First-principles data

- S diffusion along the Σ5 (210)[001] symmetric tilt grain boundary in fcc Ag: DFT (PBEsol) (remark: the same calculation in r2SCAN missed its lab check) activation energy including any defect formation (along [1-20]) 0.64 eV